Computed values

[vdW-DF2] ZrCdGa2 [P4/mmm]: minimum optical phonon frequency ω_min at the Γ point (imaginary modes negative) = 87.15 cm⁻¹
[GGA-PBEsol] ZrTi2Co6Ge3 [No. 71]: formation energy = -0.52 eV per atom
[GGA-PBEsol] KSr2O6I [No. 148], (11-20) plane strained biaxially by +1.5%, remaining dimensions unchanged: minimum optical phonon frequency ω_min at the Γ point (imaginary modes negative) = 102.0 cm⁻¹, ε∞ (isotropic average) = 3.284, direction-averaged n(0) = 1.812
[vdW-DF2] Ag4Ge2TeS5 [No. 8]: energy relative to the composition-weighted average of Ag2GeS3 and Ag2GeTe3 in their Cmc21 forms = 9.586 meV atom⁻¹